DFT results

Calculations on hexagonal ordered Mg0.5Zn0.5O (#187) (under an applied pressure of 8 GPa) with r²SCAN yield a ΔV/V0 of -4.719 %. With r²SCAN, we obtain for tetragonal Ag2CdSe4 (#88) (under an applied pressure of 4 GPa) (remark: doubtful: the cell's symmetry or starting geometry may have kept it from a lower structure) a ΔV/V0 of -6.320 %. Calculations on rhombohedral PtSe2 (#166) (under an applied pressure of 2 GPa) with r2SCAN+D3(BJ) yield a ΔV/V0 of -4.538 %. With r²SCAN, we obtain for GaAl5N4P2 (P3m1) (at 3 GPa) a ΔV/V0 of -1.962 %.